[r2SCAN+U] NiPdV2O8 (P-3m1): per-atom electron population of the occupied O(2p) states = 4.8, mean energy of the filled oxygen 2p states measured from the valence band edge = -2.73 eV
[DFT (r2SCAN)] MnNi₂Zr₂ (Immm, no. 71): zirconium electric field gradient (V_zz) = -0.37 ×10²¹ V/m², quadrupole asymmetry parameter for zirconium = 0.24, absolute value of eQV_zz/h at the zirconium nucleus = 1.57 MHz, max. NQR freq. (Zr) = 0.466 MHz, manganese electric field gradient (V_zz) = 7.32 ×10²¹ V/m², quadrupole asymmetry parameter for manganese = 0.42
[DFT (r2SCAN)] AsCoCr (P-62m, no. 189): per-atom electron population of the occupied As(4p) states = 3.9, centroid of the occupied As 4p PDOS (E_F = 0) = -5.16 eV
[DFT (r2SCAN)] Cs₃F₉KTl₂ (P-3m1, no. 164): nearest-neighbour Tl–F distance = 2.21 angstrom, nearest-neighbour K–F distance = 2.53 angstrom, nearest-neighbour Cs–F distance = 3.27 angstrom